Simulation summary

InGaPAs (#160), Si incorporated on the As sublattice (next to 4 Ga), 1-in-8 replacement by r²SCAN → substitution energy 1.53 eV
GaAl₅N₆ (#8), C incorporated on the N sublattice (site 2 of 6), 1-in-18 replacement by GGA-PBE → substitution energy 4.63 eV
η2-AlCu, Co incorporated on the Cu sublattice (site 3 of 3), 1-in-15 replacement by GGA-PBE (remark: doubtful: it includes the strain energy of another functional's geometry) → substitution energy -0.70 eV
ordered TiS₀.₂₅Se₁.₇₅ (#6), P incorporated on the Se sublattice (site 7 of 7), 1-in-28 replacement by r²SCAN (remark: doubtful: it includes the strain energy of another functional's geometry) → substitution energy 1.02 eV
kyanite (Al₂SiO₅), Pb incorporated on the Al sublattice (site 3 of 4), 1-in-8 replacement by LDA (remark: doubtful: it includes the strain energy of another functional's geometry) → substitution energy 8.18 eV
Ga₄N₃P (#156), Cd incorporated on the Ga sublattice (site 2 of 4), 1-in-16 replacement by GGA-PBEsol → substitution energy 1.01 eV
alpha-Ta₂C (#164), Mo incorporated on the Ta sublattice, 1-in-18 replacement by GGA-PBE (remark: doubtful: it includes the strain energy of another functional's geometry) → substitution energy 0.79 eV
TiN (#139), Sn incorporated on the Ti sublattice, doped at 1 in 16, biaxially strained by +2.25% in the (001) plane by GGA-PBE (remark: doubtful) → substitution energy 6.16 eV
LiFeP (#129), Cl incorporated on the P sublattice, 1-in-8 replacement by r2SCAN+SOC (remark: doubtful: it includes the strain energy of another functional's geometry) → substitution energy 1.74 eV
ordered Ge₀.₁₂₅Si₀.₈₇₅ (#160), Al incorporated on the Ge sublattice, 1-in-4 replacement by GGA-PBEsol → substitution energy 0.91 eV
ordered Ge₀.₅Si₀.₅O₂ (#65), F incorporated on the O sublattice (next to 2 Ge and 1 Si), 1-in-16 replacement by GGA-PBE → substitution energy 1.93 eV
MgGeN2 (R-3m), S substituting for N, 1 in 14 by r²SCAN → substitution energy 3.23 eV